First-principles data

1. Li2Si3O7 [Pbcm], +0.8% uniaxial strain along [100]: DFT (r2SCAN) energy relative to the unstrained structure 0.209 meV per atom, longitudinal stress in uniaxial tension (+) or compression (−) 0.705 GPa
2. LiNbO3-type LiTaO3, [0001], [11-20] shear strain component = +1.12%: DFT (r2SCAN) energy relative to the unstrained structure 0.344 meV per atom, τ 1.122 GPa
3. Ag2CdZn3Ga2S8 [P1], uniaxially strained by -3% along [010]: SevenNet-0 (machine-learned potential) energy relative to the unstrained structure 3.460 meV per atom, longitudinal stress in uniaxial tension (+) or compression (−) -1.647 GPa
4. In4GaAlAs6 [Cm], (001)-plane biaxial strain: -0.8%: DFT (r2SCAN) energy relative to the unstrained structure 1.423 meV per atom, average in-plane normal stress (+ tensile, − compressive) -1.055 GPa
5. In5GaAl2Sb8 [Cm], +2% biaxial strain in the (001) plane: DFT (PBEsol) (remark: doubtful) energy relative to the unstrained structure 4.254 meV per atom
6. In3Al2P3As2 [R3m], -2.4% biaxial strain in the (0001) plane: GFN1-xTB (tight binding) energy relative to the unstrained structure 10.19 meV per atom, average in-plane normal stress (+ tensile, − compressive) -2.822 GPa
7. In3Ga2P2As3 [Imm2], (010)-plane biaxial strain: -1.2%: PET-OMat-S (machine-learned potential) energy relative to the unstrained structure 2.877 meV per atom, average in-plane normal stress (+ tensile, − compressive) -1.467 GPa
8. Mn8Sn [I4/mmm], +2% uniaxial strain along [001]: PET-OMat-S (machine-learned potential) energy relative to the unstrained structure 1.786 meV per atom, longitudinal stress in uniaxial tension (+) or compression (−) 2.454 GPa
9. In3GaAl2As6 [Cm], +2.4% biaxial strain in the (001) plane, other dimensions held: SevenNet-l3i5 (machine-learned potential) energy relative to the unstrained structure 11.59 meV per atom, average in-plane normal stress (+ tensile, − compressive) 2.767 GPa
10. BaSbO3 [C2/m], +2.25% axial strain along [001] at fixed cross-section: DFT (PBEsol) energy relative to the unstrained structure 4.844 meV per atom, longitudinal stress in uniaxial tension (+) or compression (−) 4.822 GPa
11. PbZrO3 [Pbam], (001)-plane biaxial strain: +2%: PET-OMat-S (machine-learned potential) energy relative to the unstrained structure 6.837 meV per atom, average in-plane normal stress (+ tensile, − compressive) 3.444 GPa
12. CdHg2ZnTe4 [I-4], (001)-plane biaxial strain: -1.6%: SOGGA energy relative to the unstrained structure 2.521 meV per atom, average in-plane normal stress (+ tensile, − compressive) -0.755 GPa
13. Ni2PtAl3 [P3m1], (10-10)-plane biaxial strain: -0.5%: EAM (force field) energy relative to the unstrained structure 0.371 meV per atom, average in-plane normal stress (+ tensile, − compressive) -0.837 GPa
14. Ti3C2Si [P63/mmc], (10-10)-plane biaxial strain: +2%: PET-MAD-S 1.6 (machine-learned potential) energy relative to the unstrained structure 10.64 meV per atom, average in-plane normal stress (+ tensile, − compressive) 6.920 GPa
15. Sc3Ga2Al2N7 [R3m], uniaxially strained by -1.2% along [11-20]: PET-OMat-S+D3(BJ) (machine-learned potential) energy relative to the unstrained structure 1.692 meV per atom, longitudinal stress in uniaxial tension (+) or compression (−) -4.618 GPa
16. monoclinic Nb12WO33, (100)-plane biaxial strain: +0.5%: DFT (r2SCAN) energy relative to the unstrained structure 0.559 meV per atom, average in-plane normal stress (+ tensile, − compressive) 1.264 GPa
17. Cd4OS3 [Pmn21], +3% uniaxial strain along [100], other dimensions held: DFT (r2SCAN) (remark: doubtful: two programs disagree under PBEsol) energy relative to the unstrained structure 5.667 meV per atom
18. In3Ga4SbAs6 [Cm], +1% biaxial strain in the (001) plane: DFT (r2SCAN) energy relative to the unstrained structure 2.008 meV per atom, average in-plane normal stress (+ tensile, − compressive) 1.295 GPa
19. Ga4Te2SeS [Pm], uniaxially strained by +1% along [010]: r2SCAN+D3(BJ) energy relative to the unstrained structure 0.686 meV per atom, longitudinal stress in uniaxial tension (+) or compression (−) 0.821 GPa
20. YAlGeO5 [Pbam], [100], [001] shear strain component = +3.38%: DFT (PBEsol) energy relative to the unstrained structure 4.028 meV per atom, τ 3.605 GPa
21. MnRhCoGe [F-43m], uniaxially strained by -1% along [111]: PET-OMat-S (machine-learned potential) energy relative to the unstrained structure 1.057 meV per atom, longitudinal stress in uniaxial tension (+) or compression (−) -2.602 GPa
22. D024 TiPt3, [0001], [11-20] shear strain component = +3.38%: PET-OMat-S (machine-learned potential) energy relative to the unstrained structure 4.669 meV per atom, τ 2.892 GPa
23. CaGa4O7 [C2/c], +3% shear strain between [100] and [010]: PET-OMat-S+D3(BJ) (machine-learned potential) energy relative to the unstrained structure 0.808 meV per atom, τ 0.606 GPa
24. Cu2AuGaSe4 [I-42m], (100)-plane biaxial strain: +1%: DFT (r2SCAN) energy relative to the unstrained structure 0.331 meV per atom, average in-plane normal stress (+ tensile, − compressive) 0.293 GPa